Within DFT (r2SCAN), vanadium at the Ti position (13-fold site) in Ti₄Rh₃Co (No. 123) (substitution level 1/16) is found to have an energy of substitution of 0.59 eV.
The point defect Ru_{Al} (q = 0) (next to 8 Al, 4 Co, 1 Cu and 1 Ru) in RuCo₃CuAl₃ (No. 99) (supercell of 32 atoms) was studied in DFT (PBEsol), where its density of states N(E) averaged over approximately E_F ± 0.4 eV equals 0.795 states/eV per atom, its spin polarisation in the vicinity of the Fermi level equals -48.44 %, its net spin magnetic moment per cell equals 15.72 Bohr magnetons and its maximum site-projected spin moment equals 1.690 Bohr magnetons.
Within DFT (PBEsol), Sr₂TiSnO₆ (No. 225) is found to have an average volume per atom of 12.6 Å³/atom.
The point defect Pb_{Ag} in Ba₄AgIn (No. 123) (substitution level 1/4) was studied in hybrid DFT (HSE06), where its density of states N(E) averaged over approximately E_F ± 0.4 eV equals 0.784 states/eV per atom.
Within r²SCAN+D3(BJ)-ATM, Sc₅Ru₄In (No. 123) is found to have an average volume per atom of 17.4 Å³/atom.
The point defect V_{As} (q = 0) in Cd₃AsI₃ (No. 6) (vs. pure elements, 28 atoms/cell) was studied in r²SCAN+rVV10 (remark: doubtful: it includes the strain energy of another functional's geometry), where its energy of formation equals 2.49 eV.
The point defect Cd_{Ag} (site 1 of 2) in AgCrTiS₄ (No. 10) (substitution level 1/4) was studied in DFT (PBEsol) (remark: doubtful: the moment doesn't fit the electron count, so bands are partly filled on this k-mesh), where its net spin magnetic moment per cell equals 11.47 Bohr magnetons and its maximum site-projected spin moment equals 2.502 Bohr magnetons.
Ga5P4Sb (Cm) was studied in DFT (PBEsol) (remark: without LO-TO splitting), where its highest phonon wavenumber at q = 0 (without LO–TO splitting) equals 372 cm^-1.